LaYV2O6 [P-3m1] by SevenNet-l3i5 (machine-learned potential) (remark: without LO-TO splitting) -> maximum zone-center phonon frequency (no LO-TO splitting) 610 cm^-1
tetragonal sodium peroxide [P4₂/mmc] by DFT-PBE (remark: doubtful: it includes the strain energy of another functional's geometry) -> enthalpy of formation -0.6 eV/atom; vs experiment: Na2O2 (hexagonal, P-62m): formation enthalpy -513 kJ/mol (298 K)